{"formula": "InSc2YN4", "sg": "#139", "xc": "DFT-LDA", "conduction-band effective mass [m₀]": 0.31}
{"formula": "bismuth sulfide", "case": "2D form, at the lattice parameters of Bi2Se3", "xc": "DFT (PBE)", "frequency of the lowest Γ-point optical mode (negative values denote imaginary frequencies) [1/cm]": 36.13}